Computed values

At the r2SCAN+rVV10 level, MnTeSe₄ in C2/m, #12 (at 300 K) (remark: metallic, and in good metals electrons carry most of the heat; the lattice part leaves out scattering by electrons, so may be too high) shows a lattice thermal conductivity of 5.2 W m⁻¹ K⁻¹, a lattice thermal conductivity κ_pure of isotopically pure material of 5.3 W m⁻¹ K⁻¹, a polycrystalline lattice thermal conductivity (100 nm grain size) of 3.7 W m⁻¹ K⁻¹, a lattice component of thermal diffusivity of 3.2 mm²/s, a volumetric heat capacity at constant volume of 1.64 MJ/(m³ K) and an anharmonic phonon line width in % of frequency (heat-capacity-weighted average) of 1.6.
According to r2SCAN+U, Fe₃O₂(PO₄)₂ in P2₁/c, #14 (at 300 K) has a lattice contribution to the thermal conductivity parallel to a of 3.1 W m⁻¹ K⁻¹, a κL along b of 3.2 W m⁻¹ K⁻¹ and a κ_lat (c axis) of 3.2 W m⁻¹ K⁻¹.
At the r2SCAN+rVV10 level, Cs₂PdI₂Br₄ in I4/mmm, #139 shows a vibrational free energy at 50 K of 14 meV atom⁻¹, a vibrational free energy at 100 K of 4 meV atom⁻¹, a vibrational free energy at 200 K of -32 meV atom⁻¹, a vibrational free energy at 298 K of -79 meV atom⁻¹, a vibrational free energy at 600 K of -269 meV atom⁻¹ and a vibrational free energy at 1000 K of -581 meV atom⁻¹.
At the r2SCAN level, FeSbS in P21/c shows an rms displacement u_rms of S along [100] at T = 298 K of 0.061 Å, a b-axis RMS displacement of S at 298 K of 0.060 Å and a S c-axis RMS displacement at 298 K of 0.060 Å.
At the r2SCAN level, Pt₂NiGe in I4/mcm, #140 (remark: has imaginary modes; without LO-TO splitting) shows a top zone-centre optical mode of 231 cm⁻¹.
According to r2SCAN+rVV10 and r2SCAN, CuHg₂AlTe₄ in Pmn2₁, #31 has a ν of the strongest IR band of 301 cm⁻¹, an intensity of the strongest infrared line of 237 km/mol, a combined IR intensity of all vibrational modes of 1308 km/mol and an ωLO,max of 316 cm⁻¹.
At the r2SCAN level, La₃Al₅O₁₂ garnet (at 300 K) shows a frequency at 50% cumulative lattice thermal conductivity for 100 nm grains of 65 cm⁻¹ and a frequency at 90% cumulative lattice thermal conductivity for 100 nm grains of 290 cm⁻¹.
At the HSE06 + spin-orbit coupling level, p-type conduction in ZrTi₂Ni₉ in R3̄m, #166 shows a Seebeck coefficient at 600 K and a carrier concentration of 1e+18 cm⁻³ of 3 uV/K, a Seebeck coefficient at 600 K and a carrier concentration of 1e+19 cm⁻³ of 3 uV/K, a Seebeck coefficient at 600 K and a carrier concentration of 1e+20 cm⁻³ of 4 uV/K and a Seebeck coefficient at 600 K and a carrier concentration of 1e+21 cm⁻³ of 18 uV/K.